With PBEsol+D3, we obtain for a freestanding sheet of CuSO4 [P21/m, #11] (1 monolayer) (remark: not the ground state) a magnetic moment of 0.0 μ_B/atom.
Calculations on the (110) surface of Ag2CdSiS2Se2 [Fmm2] (8.5 Å film) with HSE06 hybrid DFT yield an average distance from each atom to its closest neighbor of 2.297 Å, a height difference between the highest and lowest nuclei in the film of 9.388 Å and a shortest interatomic distance d_min of 2.092 Å.
With PBEsol+SOC, we obtain for CePt2RhB [P4/mmm, #123] a maximum spin magnetic moment on a single atom of 0.473 μ_B and a maximum absolute m_orb over all atomic sites of 0.433 μ_B.
With HSE06 hybrid DFT, we obtain for a neutral Cr vacancy defect (v_Cr) in CrGe2F6 [P-1, #2] (36-atom host supercell) a calculated largest Eg near the Fermi energy of 2.902 eV, a calculated occupied-unoccupied gap of 2.902 eV, a total magnetization of the cell of 10 μ_B and a maximum spin magnetic moment on a single atom of 3.298 μ_B.